Computed values

ordered Hg0.5Cd0.5Se (space group R3m, No. 160) by GGA-PBEsol => elastic stiffness constant C44 12.74 GPa, Poisson's ratio ν_H in the Hill approximation 0.370, longitudinal acoustic velocity (polycrystalline average) 3.236 km s⁻¹, transverse sound velocity v_t of the polycrystalline aggregate 1.468 km s⁻¹, θ_D^el 161.1 K
ordered Ga0.5Al0.5As (space group P-4m2, No. 115), cell parameters taken from GaAlP2 by PET-OMat-S (machine-learned potential) => elastic stiffness constant C44 51.91 GPa, Poisson's ratio ν_H in the Hill approximation 0.341, longitudinal acoustic velocity (polycrystalline average) 5.681 km s⁻¹, transverse sound velocity v_t of the polycrystalline aggregate 2.789 km s⁻¹, θ_D^el 338.7 K
GaAl2P3 (space group I-4m2, No. 119) by PET-OMAD-S (machine-learned potential) => elastic stiffness constant C44 56.42 GPa, Poisson's ratio ν_H in the Hill approximation 0.274, empirical Vickers hardness estimate 6.543 GPa, longitudinal acoustic velocity (polycrystalline average) 6.872 km s⁻¹, transverse sound velocity v_t of the polycrystalline aggregate 3.835 km s⁻¹, θ_D^el 465.6 K
ordered Nb0.5Ta0.5 (space group Pm-3m, No. 221) by r²SCAN => elastic stiffness constant C44 44.67 GPa, direction-averaged Drude plasma frequency 9.018 eV, directionally averaged resistivity–mean free path product 4.136 10⁻¹⁶ Ω m², Poisson's ratio ν_H in the Hill approximation 0.381, longitudinal acoustic velocity (polycrystalline average) 4.495 km s⁻¹, transverse sound velocity v_t of the polycrystalline aggregate 1.974 km s⁻¹